Calculated properties

compound & theory & interlayer binding energy per unit area [meV/Å^2] & interlayer separation [Å] & interfacial dipole shift [eV] \\
\hline
MoTe$_{2}$/PtSeS van der Waals heterostructure & r²SCAN+rVV10 & 16.3 & 3.57 & -0.261 \\